| crystal | space group | system | method | remark | result |
|---|---|---|---|---|---|
| amorphous InGaZnO4 | - | O atom (bonded to 3 In at 2.05 to 2.15 Å), defect-free, quenched sample 4 | r2SCAN with semicore states | such values missed their lab check; a learned potential made the glass | ¹⁷O NMR quadrupolar coupling parameter C_Q 4.75 MHz |
| wurtzite Al0.83Sc0.17N alloyed with Lu at 2.08% of the cation sites | - | cell and ions relaxed to zero stress, single Al39Sc8LuN48 SQS cell | r2SCAN+rVV10 | - | static dielectric constant in the c-plane, strain-clamped 8.72; ε_∥(0) for E ∥ c at fixed strain 10.96 |
| gaseous Hf(CH2Ph)Cl3 | - | name: (benzyl)trichlorohafnium | ωB97M-V without VV10//ωB97X-D3(BJ) | not checked against measurements | static electronic polarizability (α_xx + α_yy + α_zz)/3 23.8 Å³ |
| bare Co(0001) | - | surface Co atom (bonded to 9 Co, and to S of the adsorbate; level with the adsorbate-free surface's top heavy atom) beside reacted thiophene (rearranged), coverage 1.19 per nm² | r2SCAN ΔSCF on r2SCAN+rVV10 geometries | its lab check passed, but had no case like this; its calibration, in a metal, may not carry over; other products may be lower; about the mean of a spin-split line | Co 2p3/2 core-electron binding energy (CEBE) from E_F on a scale anchored to one measured line 778.38 eV |
| a-In–Ga–Zn–O with cation ratio In:Ga:Zn = 2:2:1 | - | O atom (bonded to 3 In and 1 Zn; 2.71 Å from the defect) at interstitial H (charge -1; as H on metal; nearest metals Zn at 1.9 Å, In at 1.9 Å, In at 2.1 Å, In at 3.2 Å and In at 3.3 Å) | r2SCAN meta-GGA | not checked against measurements; a learned potential made the glass; usually not the lowest form at this charge; without the cell's charged background, about 0.2 eV higher per unit of positive charge; with the core hole its sign may differ | O 1s binding energy shift in the initial-state approximation, relative to the O mean in the pristine film -0.13 eV; defect-induced initial-state shift in the O 1s binding energy of the same atom 0.02 eV |
| cubic ruthenium aluminide | Pm-3m | (2 -1 1) surface, unreconstructed, vicinal to Al-ended (100), third lowest-energy edge termination in PBEsol at midway chemical potentials, whose least coordinated atom is Ru with 8 neighbours, with 1 fewer Al atom per period than the crystal and its terraces would have | DFT (PBEsol) | not checked against measurements | specific surface energy (chemical potentials midway between the pure elements' limits) 2.87 J/m2 |
| hexagonal ruthenium metal | P63/mmc | carbon interstitial | RPBE + defect scattering theory | - | isotropic average of the dilute-limit defect resistivity per at.% 3.32 μΩ cm per at.% |
| non-crystalline Ga-Zn oxide of metal composition Ga:Zn = 1:2 | - | O atom (bonded to 3 Ga; 3.90 Å from the defect) at an O vacancy holding two H (charge +2; as one H on metal and a hydroxyl; the missing O was bonded to 1 Ga and 3 Zn; nearest metals Ga at 1.9 Å, Zn at 1.9 Å, Zn at 2.1 Å, Zn at 2.8 Å and Zn at 3.3 Å) | r2SCAN meta-GGA | such values missed their lab check; a learned potential made the glass | ¹⁷O NMR quadrupolar coupling parameter C_Q 4.71 MHz; EFG asymmetry parameter η 0.51 |
| dissociation of adsorbed C2H5 into adsorbed C2H4 and an adsorbed H atom on Ni-terminated δ-Ni2Si(100) (axes b < a < c) | - | - | RPBE//rev-vdW-DF2 | - | transition-state energy relative to the adsorbed reactant 0.23 eV |
| the gas-phase dissociation AlH3(PMe3)⁻ (in loosely held pieces) → AlH3⁻ + PMe3 | - | - | ωB97M-V//ωB97X-D3(BJ) | not checked against measurements; the ion is at best metastable; a dipole-bound anion wouldn't show in this basis | energy of dissociation at 0 K 0.26 eV |
| amorphous In-Ga-Zn oxide (In:Ga:Zn = 1:3:6) | - | Zn atom (bonded to 4 O and 1 H; to 4 O without the defect; 1.77 Å from the defect) at interstitial H (charge -1; as H on metal; nearest metals Ga at 1.7 Å, Zn at 1.8 Å, Ga at 2.2 Å, Ga at 2.6 Å and In at 3.5 Å) | r2SCAN meta-GGA | not checked against measurements; a learned potential made the glass; usually not the lowest form at this charge; without the cell's charged background, about 0.2 eV higher per unit of positive charge; with the core hole its sign may differ | Zn 1s binding energy shift in the initial-state approximation, relative to the Zn mean in the pristine film 0.08 eV; defect-induced initial-state shift in the Zn 1s binding energy of the same atom -0.10 eV |
| hydroxylated m-HfO2(-111) with terminal and bridging OH coverages of 2.3 and 2.3 nm⁻² | - | C atom (in C10H10ClHf; bonded to H, 2 C and Hf; one of 10 alike) of the adsorbed product of the step O-H* + HfCp2Cl2 → O-Hf(C5H5)2Cl* + HCl, coverage = 0.76/nm2 | r2SCAN on r2SCAN+rVV10 geometries | the product may have lower forms | atoms-in-molecules (AIM) charge on C in the ground state -0.14 e; Bader charge on core-ionised C, counting the hole's positive charge -1.28 e; core-hole-induced increase in the adsorbate's Bader electron count (overestimates CT) 0.14; difference between the highest and lowest initial-state C 1s shifts of like atoms 0.39 eV |
| gas-phase reaction Hf(MeCp)Cl3 → Hf(MeCp)Cl2 + Cl | - | - | a collision-limit estimate on ωB97M(2)//PBE0-D3(BJ) | not checked against measurements | log10(k∞,max/s⁻¹) at 200 °C -36.8; log10(k∞,max/s⁻¹) at 300 °C -27.4; log10(k∞,max/s⁻¹) at 400 °C -20.8 |
| HfCp(NMe2)3 adsorbed on 4H-SiC(0001), with one H on each top Si atom | - | coverage 1.02 per nm², intact | r2SCAN+rVV10 | not checked against measurements | adsorption energy E_ads (negative = exothermic) -0.61 eV |
| the reaction CH3CH(CH3)NCH* → CH3C(CH3)NCH* + H* on Ni/Si-terminated NiSi(111) | - | - | RPBE//rev-vdW-DF2 | - | transition-state energy relative to the adsorbed reactant 1.20 eV |
| gaseous SnCl4(OH2) | - | name: aquatetrachlorotin | binary-encounter-Bethe (BEB) theory on Hartree-Fock orbitals with an ωB97M-V threshold | not checked against measurements | Maxwellian EII rate coefficient at kT_e = 2 eV 2.4e-16 m³/s; Maxwellian EII rate coefficient at kT_e = 3 eV 2.6e-15 m³/s; Maxwellian EII rate coefficient at kT_e = 5 eV 2e-14 m³/s; Maxwellian EII rate coefficient at kT_e = 10 eV 1.1e-13 m³/s |